| crystal | system | method | remark | result |
|---|---|---|---|---|
| ruthenium (0001) surface with adsorbed SiH<sub>3</sub> | 1.02 nm² cell | rev-vdW-DF2 | - | eΦ at an adsorbate coverage of 1.0 per nm² 5.05 eV; average QTAIM (Bader) charge per adsorbate at 1.0 nm⁻² 0.23 e; eΦ at an adsorbate coverage of 5.9 per nm² 4.18 eV; average QTAIM (Bader) charge per adsorbate at 5.9 nm⁻² 0.20 e; eΦ at an adsorbate coverage of 6.9 per nm² 4.48 eV; average QTAIM (Bader) charge per adsorbate at 6.9 nm⁻² 0.18 e |
| interface between SiO<sub>2</sub> and Si(001) | Si dangling bond (backed by three Si, a model of the Pb1 centre) near the interface, 0.7 Å into the Si from interface 2 | HSE06 | one site in one model; this method failed its lab check | trap energy E<sub>T</sub> − E<sub>V</sub> for the 0/-1 transition, referenced to the Si valence band 0.95 eV; E<sub>CBM</sub>(Si) − ε(0/-1) 0.18 eV; E(0/-1) − E<sub>V</sub>, with E<sub>V</sub> of amorphous SiO<sub>2</sub> 4.81 eV; separation between the amorphous SiO<sub>2</sub> conduction-band edge and the 0/-1 trap level, E<sub>C</sub> − E<sub>t</sub> 2.66 eV |
| amorphous In-Ga-Zn oxide (In:Ga:Zn = 2:1:2) | O atom (bonded to 2 In, 1 Ga and 1 Zn at 1.88 to 2.32 Å), defect-free, quenched sample 3 | r²SCAN | such values missed their lab check; a learned potential made the glass | nuclear quadrupole coupling constant C_Q of ¹⁷O 3.12 MHz; EFG tensor asymmetry 0.89 |
| Mn diffusion along the coincidence interface of Cu(111) with β-Si3N4(0001) | matched at 9:1 surface cells, rotated by 0°, Si3N4 strained by -0.3% and -0.3% | RPBE | the same calculation in r2SCAN missed its lab check; an idealized interface | ΔE<sub>seg</sub> (reference: most stable solute site in bulk Cu, negative = segregation favored) -0.37 eV |
| a-GaZnO (Ga:Zn = 1:2) | Zn atom (bonded to 4 O; 2.83 Å from the defect) at interstitial H (charge +1; as a hydroxyl; nearest metals Ga at 2.4 Å, Zn at 2.5 Å, Zn at 2.5 Å, Zn at 2.6 Å and Zn at 2.8 Å) | LAK on r2SCAN geometries | such values missed their lab check; a learned potential made the glass; includes a lasting rearrangement of the glass | ⁶⁷Zn NMR quadrupolar coupling parameter C_Q 18.0 MHz |
| rutile F<sub>2</sub>Mg | La<sub>Mg</sub> defect, with the pure elements as reservoirs | rev-vdW-DF2 with HSE06 band edges | not converged with the cell's size; not checked against measurements | E<sub>form</sub> (E<sub>F</sub> at midgap) -0.57 eV; q minimizing the formation energy E<sub>f</sub>(q) at E<sub>F</sub> = E<sub>g</sub>/2 above the VBM 1 e |
| clean W(110) surface | bis(ethylcyclopentadienyl)ruthenium adsorbed on a full inhibitor layer of butanethiol (bound by BuSH → C4H9* + S* + ½ H2; 2.7 per nm²), 1.48 nm² cell, gas at 10 Pa | transition-state theory on optB88-vdW//r2SCAN+rVV10 | not checked against measurements; with estimated vibrations | log₁₀ of the equilibrium fractional surface coverage of the undissociated molecule at 250 °C, reactions excluded -4.4 |
| unsupported (100) thin film of fluorite-structured CeO<sub>2</sub> (Fm-3m) with 6 cation layers | with 1 H2O taken up on each face per 29 Å² cell | HSE06 on r2SCAN+rVV10 geometries | not checked against measurements; sensitive to the arrangement of H; the k-mesh can miss a band edge | electron affinity (EA) based on the bulk conduction band edge, averaged over the top and bottom surfaces 3.90 eV |
| the reaction CH2CCHCCH* → CHCCHCCH* + H* on Mo(110) | - | RPBE//rev-vdW-DF2 | - | barrier height from the adsorbed reactant to the transition state 0.23 eV; apparent activation energy relative to the gas-phase reactant -4.23 eV |
| the reaction CH3CCCCH3* → CH3CC* + CH3C* on Al/Ni-terminated NiAl(110) | - | r2SCAN+rVV10//rev-vdW-DF2 | the same calculation in rev-vdW-DF2 missed its lab check | barrier height from the adsorbed reactant to the transition state 1.31 eV |
| m-O<sub>2</sub>Zr | V<sub>O</sub>-V<sub>O</sub> pair, charge -1, spin 1/2, on the O site with 4 Zr at a mean 2.21 Å and the O site with 4 Zr at a mean 2.21 Å, about Ci symmetry, nucleus: Zr with 6 O at 2.05 to 2.26 Å, 3.46 Å from the atom with the most spin, mean of 2 alike | PBEsol on HSE06 geometries | not checked against measurements | ⁹¹Zr quadrupole coupling constant C<sub>Q</sub> -36.7 MHz |
| gaseous ZrCl3(StBu) | name: (tert-butanethiolato)trichlorozirconium | ωB97M-V without VV10//ωB97X-D3(BJ) | - | total dipole moment 3.14 D |